Formula & Symmetry & System & Theory & Surface energy per unit area [J m⁻²] \\
\hline
(211) Sc$_2$Co surface & I4/mcm & - & r²SCAN & 1.15 \\
(010) NaLa(CO$_3$)$_2$ surface & Pmc2$_1$ & - & r²SCAN+rVV10 & 0.95 \\
Ca$_3$P$_2$ (calcium phosphide) & P$\bar{3}$m1 & (01$\bar{1}$2) facet & r²SCAN & 0.70 \\
($\bar{1}$13) Fe$_2$Co$_{13}$ surface & P$\bar{1}$ & - & r²SCAN & 2.43 \\